DFT results

Calculations on Cs2NaScCl6 double perovskite [Fm-3m] (constrained to the Cs2NaTbCl6 lattice) with mTASK (remark: doubtful) yield a harmonic mean of the directional hole effective masses of 2.404 m0.
Calculations on Zr4O4TeS3 [I4mm] with r2SCAN+D3(BJ) yield an E_f of -2.70 eV/atom.
With PET-OMAD-S (machine-learned potential), we obtain for Hf3Zr2VN6 [P3m1] a frequency of the lowest Γ-point optical mode (negative values denote imaginary frequencies) of 58.52 cm-1.
Calculations on Cr2NiAu [P4/mmm] (+1.2% uniaxial strain parallel to [110]) with DFT-HSE06 yield a magnetic moment per atom of 0.24 μB per atom.